DFT results

| Crystal | Space group | Functional | Result |
|---|---|---|---|
| La6In2AlGe | F222 | r2SCAN+SOC | density of electronic states g(E) within roughly 0.2 eV on either side of the Fermi level 0.701 states/eV per atom |
| Ru3MoN2 | P3m1 | r²SCAN | density of electronic states g(E) within roughly 0.2 eV on either side of the Fermi level 0.732 states/eV per atom |
| NiCu$_{4}$Al$_{5}$ | P3m1 | r²SCAN | density of electronic states g(E) within roughly 0.2 eV on either side of the Fermi level 0.353 states/eV per atom |
| Mo$_{2}$AlCo$_{5}$ | Amm2 | HSE03 | density of electronic states g(E) within roughly 0.2 eV on either side of the Fermi level 0.444 states/eV per atom; spin polarization near E$_{F}$ -3.01 %; highest spin magnetic moment among all atomic sites 1.939 μB |